First-principles data

the reaction cyclo[CH(SiH3)CHCHCHCH]* → cyclo[CH(SiH2)CHCHCHCH]* + H* on Sc/Si-terminated ScSi(010) (axes c < a < b) | harmonic transition-state theory on r2SCAN+rVV10//rev-vdW-DF2 (remark: the same calculation in rev-vdW-DF2 missed its lab check on barriers; the program warned about an electronic state) | log10 of the forward rate constant in s⁻¹ (200 °C): 10.0 | log10 of the forward rate constant in s⁻¹ (300 °C): 10.6 | log10 of the forward rate constant in s⁻¹ (400 °C): 11.1 | log10 of the backward rate constant in s⁻¹ (300 °C, per site at unit coverages): 9.1 | log10 of the reaction probability per collision from the gas (300 °C): 0.0
Si-N cleavage reaction in the SiN_x wet etch by aqueous HF (model cluster Si(NHSiH3)(NH2)2-NHSiH3), with 3 extra explicit water molecules and 1 M etchant, via an associative route | ωB97M-V/C-PCM//B3LYP-D4 (remark: this method missed its lab check; in ωB97M-V/SMD it lies below a neighboring minimum, so is no barrier from that side) | Gibbs energy of the second transition state relative to the separated reactants (2 H transfers, 25 °C): 23.8 kJ/mol | Gibbs energy of the third transition state relative to the separated reactants (H transfer, 25 °C): 30.0 kJ/mol | Gibbs energy of the fourth transition state relative to the separated reactants (Si-N breaks, 25 °C): -0.7 kJ/mol
amorphous HfO2 with 6.7 OH/nm², reaction C5H13O3Si* + H* → C5H14O3Si at a full inhibitor layer of trimethoxy(propyl)silane (bound by Si(nPr)(OMe)3 + H* → SiC5H13O2* + CH4O; 2.5 per nm²), 1.19 nm² of surface per supercell | ωB97M-V//r2SCAN+rVV10 (remark: r2SCAN+rVV10 missed its lab check on layers' densities and losses; a higher saddle may lie on the way; one patch of a glass that a learned potential made) | activation barrier: 1.30 eV
a-In–Ga–Zn–O with cation ratio In:Ga:Zn = 3:1:2, In atom (neighbours O at 2.05, 2.08, 2.20 and 2.29 Å; nearest metal In at 3.23 Å; 1.92 Å from the defect) with the most spin in its sphere at an O vacancy (charge +1; the missing O was bonded to 2 In and 1 Ga; nearest metals In at 1.9 Å, In at 2.1 Å, Ga at 2.3 Å, In at 3.3 Å and In at 3.7 Å) | LAK on r2SCAN geometries (remark: not checked against measurements; a learned potential made the glass; it may ionize in a larger cell; the isotropic part lacks core polarization; this form is never the stable one in HSE06) | isotropic ¹¹⁵In hyperfine coupling: 1599 MHz | principal ¹¹⁵In hyperfine value (smallest in size): 1528 MHz | principal ¹¹⁵In hyperfine value (middle in size): 1532 MHz | principal ¹¹⁵In hyperfine value (largest in size): 1738 MHz
Hf-substituted perovskite CaTiO3 (7 Hf on Ti sites per 8 formula units), single quasirandom supercell, fully relaxed at zero pressure, P-1 phase, pseudocubic lattice parameters a ≤ b ≤ c | PBEsol on r2SCAN+rVV10 geometries (remark: not checked against measurements) | mean Born effective charge of Ti along a: 6.05 e | mean Born effective charge of Ti along b: 5.97 e | mean Born effective charge of Ti along c: 6.16 e | mean Born effective charge of O along a: -2.69 e | mean Born effective charge of O along b: -2.73 e | mean Born effective charge of O along c: -2.75 e
cyclo[C(CH2CH3)(SiI)CHCHCHCH]* decomposition to adsorbed ethylcyclopentadienyl and SiI* over Si-terminated NiSi2(111) | r2SCAN+rVV10//rev-vdW-DF2 (remark: the same calculation in rev-vdW-DF2 missed its lab check) | activation barrier from the adsorbed reactant: 0.83 eV
amorphous Si2N2O with 1.7 NH2, 3.4 OH and 3.4 NH per nm², reaction N-H* + PCl3 → N-PCl2* + HCl, 1.18 nm² cell | ωB97M-V//r2SCAN+rVV10 (remark: not checked against measurements; its edge-sharing tetrahedra may be unusually reactive; one patch of a glass that a learned potential made; the slab has a lower form) | reaction energy (from the separated reactants to the separated products): -0.30 eV
TiO2 in the rutile structure with Al on 4 of the Ti sites and vacancies on 2 of the O sites in 12 formula units, one quasi-random cell, stress-free, space group Pm, the ideal rutile cell's axes a ≤ b | LDA (remark: not checked against measurements; undoped rutile TiO2 comes out much too soft; includes local shifts around the defects) | mean polar displacement of Ti along a: 0.024 Å | mean polar displacement of Ti along b: 0.024 Å | mean polar displacement of Ti along c: 0.042 Å | ionic polarization from formal charges: 4.1 μC/cm²